Simulation summary

carbon interstitial at the Σ75 asymmetric grain boundary (3 -4 0)/(2 -11 10) in face-centered cubic copper, misorientation angle 52.2°, site at rank 1 of 70 in descending stability according to a machine-learned interatomic potential, solute atoms per area 1.04 nm⁻² by r²SCAN (remark: not checked against measurements) -> segregation energy vs. lowest-energy bulk site in Cu (E_seg < 0: bound) -1.02 eV